With DFT-PBEsol, we obtain for cubic Fe4RuNb (F-43m) a volume of 12 Å³/atom.

Calculations on cubic Si3Sb4 (Fd-3m) with PBEsol+D3(BJ) yield a volume of 25 Å³/atom.